Computed values

| compound | space group | system | method | remark | average electron effective mass [m_0] |
|---|---|---|---|---|---|
| SrY2Te4 | Cmcm | - | DFT-PBEsol | doubtful: the gap is so narrow that the bands may be inverted | 0.41 |
| Bi₄Se₄ICl₃ | Pm, #6 | - | WC | - | 0.37 |
| Cs₂SnCl₃Br | I4mm, #107 | - | DFT-HSE06 | - | 0.28 |
| 4H-AgI | P63mc | sheet, 1 layer | DFT-r2SCAN | - | 0.37 |
| Hf₃ZrN₄O₂ | Amm2, #38 | - | DFT-r2SCAN | doubtful | 0.35 |
| Ir₂I₅Br | Cm, #8 | - | DFT-HSE06 | doubtful | 0.80 |
| InAlGa₃Sb₅ | Cm, #8 | - | r2SCAN+D4 | - | 0.03 |
| BaPtO3 | C2/m | - | DFT-r2SCAN | - | 1.08 |